{"formula": "Cu3Al", "sg": "Pmmn, no. 59", "case": "C at a vacancy of Cu near Cu on Al's site, in the setting with a < b", "xc": "r²SCAN", "remark": "not checked against measurements", "formation energy relative to that of interstitial C next to a vacancy of Al [eV]": -0.28}